DFT results

ordered Hf0.5Ti0.5ZrPtSi3 (Cm, #8)
functional: PBEsol
⟨d⟩ from the Pt site to its 10 NNs: 2.807 angstrom